crystal, symmetry, method, open-circuit voltage under the laser at 405 nm [V]
Tl4SiS4, Cc, "a photovoltaic cell's simulation (drift-diffusion, with HSE06's gap and AMSET on r²SCAN's bands)", 1.86